Computed values

PBE0-D3(BJ)//ωB97X-D3(BJ) run on gaseous AlOF2, name: difluorooxoaluminium (remark: not checked against measurements) finished: first vertical ionization energy = 12.82 eV, adiabatic ionisation energy = 11.99 eV, electron affinity at the fixed neutral geometry = 2.80 eV, adiabatic electron affinity = 3.25 eV, VDE of the anion = 3.69 eV
B2GP-PLYP-D3(BJ)//ωB97X-D3(BJ) run on gaseous MoO2Cl2(AsH3), name: (arsine)dichlorodioxomolybdenum (remark: not checked against measurements) finished: first vertical ionization energy = 10.18 eV, adiabatic ionisation energy = 9.16 eV, electron affinity at the fixed neutral geometry = 1.19 eV, EA (adiabatic, anion made up of loosely associated fragments) = 2.32 eV, vertical detachment energy (VDE) of the anion as a loosely bound fragment complex = 2.78 eV